3R-copper(I) gallium oxide, temperature: 300, mass of: Ga, mass: 27.0 | Boltzmann equation in r2SCAN+U, with Ga's mass set to 27 | share of the lattice thermal conductivity that is tunnelling between modes at 300 K by the Boltzmann equation in r2SCAN+U, with one element's mass changed 0.61 % | share of the heat-carrying phonons' scattering that is by four-phonon collisions at 300 K by the Boltzmann equation in r2SCAN+U, with one element's mass changed 13.1 % | free path beyond which half of the heat is carried at 300 K by the Boltzmann equation in r2SCAN+U, with one element's mass changed 48.7 nm | lattice thermal conductivity along a at 300 K by the Boltzmann equation in r2SCAN+U, with one element's mass changed 32.10 W/(m K) | lattice thermal conductivity along b at 300 K by the Boltzmann equation in r2SCAN+U, with one element's mass changed 32.10 W/(m K) | lattice thermal conductivity along c at 300 K by the Boltzmann equation in r2SCAN+U, with one element's mass changed 47.78 W/(m K)